ordered Hf0.5Zr0.5C (Pmmn), point defect V(Zr)^×, 32-atom supercell / DFT-LDA / average outward relaxation of the first-neighbor shell around the defect 0.091 angstrom / maximum atomic displacement in the host lattice 0.098 angstrom
Ge2 N4 Si1 (Pm), point defect Si(Ge)^× (site 2 of 4), 28-atom supercell / DFT (PBEsol) / average outward relaxation of the first-neighbor shell around the defect -0.078 angstrom / maximum atomic displacement in the host lattice 0.085 angstrom